First-principles data

When glassy Al18.1Si15.2Sc3.7O63 is calculated with a learned potential, the specific mass is 2.665 g cm⁻³, the number density n is 76.830 atoms/nm³ and the mean coordination of the cations is 4.322.

We ran r2SCAN+rVV10 on glassy SbTeSe (atomic ratio Sb:Te:Se = 40:8:52) (remark: a learned potential made the glass) and found that its specific mass is 5.25 g cm⁻³.